Q: What does ωB97M-V/SMD//B3LYP-D4 give for the first transition state in the aqueous oxidation of the Si-H bond of SiH(SiH3)2-H (a cluster model of silicon) by HO2⁻ (1 further explicit water, etchant at 1 mol/L, multistep oxidation; at this point: Si-O forms)?
A: The Wiberg bond index (WBI) for the Si-H bond to the departing group is 0.84, the IAO partial charge of the central Si is 0.29 e, the IAO-derived partial atomic charge on the H being displaced is -0.23 e and the Wiberg index of the developing Si···O bond is 0.17.

Q: What does r2SCAN give for the magnesium–fluorine complex (Mg_{Si}–F_{O}) in low quartz (SiO2) (charge -1, C1 symmetry, atom: the defect's F, with 1 Si and 1 Mg as neighbours)?
A: The Einstein frequency along the stiffest axis (all other atoms fixed) is 674 cm^-1, the single-atom vibrational frequency along the axis of intermediate stiffness with all other atoms frozen is 281 cm^-1 and the Einstein-oscillator wavenumber ν̃_E for one atom vibrating along its axis of smallest force constant in an otherwise rigid lattice is 227 cm^-1.

Q: What does ωB97M-V/SMD//B3LYP-D4 give for the first transition state in the aqueous cleavage of the Ge-Si bond of Ge(SiH3)(OH)2-SiH3 (a cluster model of SiGe) by F⁻ with NH4⁺ (3 further explicit waters, etchant at 1 mol/L, its parts already together, associative path; at this point: Ge-F forms)?
A: The Wiberg bond index (WBI) for the Ge-Si bond to the departing group is 0.94, the IAO partial charge of the central Ge is 0.85 e, the IAO-derived partial atomic charge on the Si being displaced is 0.41 e and the Wiberg index of the developing Ge···F bond is 0.05.

Task: estimate the CCSD(T)//ωB97X-D3(BJ) result for the reaction RuF(g) → Ru(g) + F(g) (remark: not checked against measurements; includes a large, rough spin-orbit shift; an atom's spin-orbit lowering may be too small).
Answer: energy required to break the bond at T = 0 K 4.26 eV

Task: estimate the transition-state theory on r²SCAN+rVV10 result for the reaction Si-H* + SiHCl3 → Si-SiHCl2* + HCl (ligand exchange on a hydrogen-ended surface) on H-passivated Si(100)-(2×1), each dimer atom bonded to one H (1.18 nm² supercell) (remark: not checked against measurements).
Answer: log10(k/s⁻¹) from the adsorbed state at 300 °C -3.8 and log10(k/s⁻¹) from the adsorbed state at 400 °C -1.3

Task: estimate the PBEsol result for the Al adatom on a C15 Al2Y(100) slab terminated by Y atoms (unreconstructed surface, lowest-energy termination) (remark: not checked against measurements; this ideal face wouldn't be stable in equilibrium).
Answer: effective formation energy (stoichiometric bulk reference, 300 °C) 0.26 eV

Task: estimate the r²SCAN+rVV10 on rev-vdW-DF2 geometries result for an ordered monolayer of the thiol C7H8S (R-SH → RS* + ½ H2, R = benzyl) on clean copper (111) surface (Γ = 4.55 molecules nm⁻², 2/cell) (remark: not checked against measurements; without the metal adatoms that real thiolates bind).
Answer: grafting energy per molecule from the vapour onto the ungrafted surface (favourable when negative) -1.80 eV

Task: estimate the r2SCAN result for interstitial Fe in 4H-SiC in P63mc (net spin 2 μB at charge +2 and 3 μB at charge +1, in a metastable form at charge +2) (remark: a lower electronic state was found; such barriers missed their lab check, and real ones can be far lower).
Answer: classical hole trapping barrier from configuration-coordinate potential energy curves, defect charge +1 before capture 0.05 eV and Marcus barrier for hole capture in charge state +1 0.05 eV

Task: estimate the ωB97M-V//ωB97X-D3(BJ) result for the gas-phase dissociation Ta(NtBu)(NEt2)3⁻ → Ta(NEt2)3 + NtBu⁻ (remark: not checked against measurements; the ion is at best metastable).
Answer: E_diss at 0 K 5.64 eV

Q: What does DD-PBE0 on r²SCAN geometries give for amorphous LaAlO3 with one added Al atom (averaged over the lowest-energy site in each cell) (remark: not checked against measurements; a learned potential made the glass; a charge between them is left out, as it didn't stay on the guest)?
A: The (+3/+1) level relative to the valence band maximum is 4.89 eV.

Q: What does rev-vdW-DF2 give for HCOOH adsorbed on the clean RuAl(110) surface (adsorbed as the whole molecule, 1.00 per square nanometre) (remark: at best metastable, as a reacted form is lower in r2SCAN+rVV10)?
A: The shortest C_ads–Ru_surf bond distance is 2.06 Å.

Task: estimate the harmonic transition-state theory on optB88-vdW//rev-vdW-DF2 result for the dissociation of adsorbed CHNH2 into adsorbed CHNH and H on Co(0001) (remark: the same calculation in rev-vdW-DF2 missed its lab check on barriers).
Answer: 200 °C forward rate constant, log10(k/s⁻¹) 4.9, 300 °C forward rate constant, log10(k/s⁻¹) 6.3, 400 °C forward rate constant, log10(k/s⁻¹) 7.3 and log10 k_b (s⁻¹ per site, unit coverages) at 300 °C 1.1

Q: What does r2SCAN give for an In atom (bonded to 5 O; 3.89 Å from the defect) at interstitial H (charge -1; as H on metal; nearest metals Ga at 1.8 Å, In at 2.1 Å, Zn at 2.6 Å, Zn at 2.7 Å and In at 3.0 Å) in amorphous multicomponent oxide with In, Ga and Zn cations in a mole ratio of 2:1:1 (remark: such values missed their lab check, which had only other elements; a learned potential made the glass; usually not the lowest form at this charge)?
A: The ¹¹⁵In quadrupolar coupling constant C_Q is 302 MHz and the electric field gradient asymmetry parameter is 0.49.

Task: estimate the harmonic transition-state theory on optB88-vdW//rev-vdW-DF2 result for the dissociation of adsorbed Al(CH3)F into adsorbed Al(CH3) and F on Mo(321) (remark: the same calculation in rev-vdW-DF2 missed its lab check on barriers).
Answer: 200 °C forward rate constant, log10(k/s⁻¹) 12.1, 300 °C forward rate constant, log10(k/s⁻¹) 12.2, 400 °C forward rate constant, log10(k/s⁻¹) 12.3 and log10 k_b (s⁻¹ per site, unit coverages) at 300 °C 10.2

Q: What does r²SCAN+rVV10//rev-vdW-DF2 give for the reaction C2H6* → 2 CH3* on Si-terminated C49-TiSi2(021) (axes a < c < b) (remark: the same calculation in rev-vdW-DF2 missed its lab check)?
A: The activation energy (E_a) relative to the adsorbed reactant state is 2.14 eV and the E_a,app (from the gas-phase reactant) is 1.93 eV.

Q: What does HSE06-D3//r²SCAN+rVV10 give for HF on β-Si3N4(0001) with surface coverages of 6.0 OH/nm² and 6.0 NH/nm² (adsorbed as the whole molecule, 0.67 per square nanometre) (remark: not checked against measurements; the surface is metastable, as it has a lower form)?
A: The adsorbate binding energy E_b (more negative = stronger binding) is -0.52 eV.

Q: What does r2SCAN give for an O atom (bonded to 1 Ga and 3 Zn; 3.48 Å from the defect) at interstitial H (charge +1; as a hydroxyl; nearest metals Ga at 2.4 Å, Ga at 2.6 Å, Zn at 2.6 Å, Zn at 2.6 Å and Zn at 2.6 Å) in amorphous ternary oxide containing gallium and zinc in a mole ratio of 1 to 1 (remark: such values missed their lab check; a learned potential made the glass; includes a lasting rearrangement of the glass)?
A: The nuclear quadrupole coupling constant C_Q of ¹⁷O is -2.51 MHz and the electric field gradient asymmetry parameter is 0.76.

Task: estimate the BEEF-vdW on rev-vdW-DF2 geometries result for an ordered monolayer of the thiol C10H5F17S (R-SH → RS* + H*, R = 1H,1H,2H,2H-perfluorodecyl, H* on a surface anion) on clean (001) surface of monoclinic HfO2 (Γ = 3.79 molecules nm⁻², 1/cell) (remark: this kind of calculation missed its lab check; such changes were mostly too negative).
Answer: work function shift relative to the uncoated surface, from the vacuum potential step in the absence of band bending 0.46 eV

Q: What does HSE06 give for Ti-on-Ga substitutional defect near the amorphous Al2O3/amorphous InGa3Zn2O8 heterointerface (2.2 angstroms inside the InGa3Zn2O8 (amorphous) from interface 1) (remark: one site in one model; shallow levels aren't counted)?
A: The stable charge q between the valence and conduction band edges of a-InGa3Zn2O8 is 1 e.

Task: estimate the ωB97M-V/SMD//B3LYP-D4 result for the aqueous oxidation of the Si-Sn bond of SiH3-SnH3 (a cluster model of SiGeSn) by H2O2 (3 further explicit waters, etchant at 1 mol/L, an alternative to the lowest path found, multistep oxidation) (remark: this method missed its lab check).
Answer: Gibbs free energy barrier at 25 °C (largest rise from the reactants or any preceding minimum) 124.7 kJ/mol

Q: What does r²SCAN + Boltzmann transport with a constant mean free path give for ThCr2Si2-type YIr2Si2 (geometry optimized at the r²SCAN level) (remark: this method missed its lab check)?
A: The initial slope dρ_H/dB of the ordinary Hall resistivity for B ∥ a at 295 K (negative if electron-like) is 4.10 ×10⁻¹⁰ m³/C, the low-field ordinary R_H (295 K, H ∥ c) is 2.79 ×10⁻¹⁰ m³/C and the directional mean of the ordinary Hall coefficient for ω_cτ ≪ 1 at 295 K (R_H < 0 for electrons) is 3.67 ×10⁻¹⁰ m³/C.

Q: What does B2GP-PLYP-D3(BJ)//ωB97X-D3(BJ) give for the gas-phase dissociative ionization e⁻ + nBu → C2H5 + C2H4⁺ + 2 e⁻ (parent molecule: butyl radical) (remark: not checked against measurements)?
A: The thermodynamic energy threshold E_thr at 0 K is 11.18 eV.

Q: What does DD-PBE0 on HSE06 geometries give for the vacancy–nitrogen complex (V_{Mg}–N_{O}) in MgO in Fm-3m (charge -2, spin 1/2, about C4v symmetry, nucleus: O with 6 Mg at 2.07 to 2.13 Å, 3.01 Å from the atom with the most spin, mean of 4 alike)?
A: The isotropic ¹⁷O hyperfine constant A_iso is 1.86 MHz, the ¹⁷O anisotropic HFCC A_aniso (A∥ = A_iso + 2A_aniso) is -0.15 MHz, the C_Q(¹⁷O) is 0.34 MHz and the Voronoi atomic spin population ρ is -0.001 electrons.

Q: What does ωB97M-V//ωB97X-D3(BJ) give for the gas-phase ion-pair formation e⁻ + MoCl(OMe) → Mo(OMe)⁺ + Cl⁻ + e⁻ (remark: not checked against measurements)?
A: The thermodynamic energy threshold E_thr at 0 K is 7.86 eV.